{"formula": "vacuum-separated Hf0.5Zr0.5O2 (001) slab containing 5 cation planes and constructed from the nonpolar orthorhombic structure (space group Pbcn)", "case": "indices in the a, b, c = 5.0, 5.7, 5.2 Å setting, Hf/Zr alternating plane by plane, adsorbate-free", "xc": "r2SCAN+rVV10", "remark": "not checked against measurements", "tensile surface stress along the 4.95 Å in-plane lattice vector (compression negative) [N/m]": 1.29, "surface stress in the in-plane direction orthogonal to the 4.95 Å edge of the surface cell (positive values tensile) [N/m]": -1.58, "absolute shear surface stress along the 4.95 Å lattice vector [N/m]": 0.00}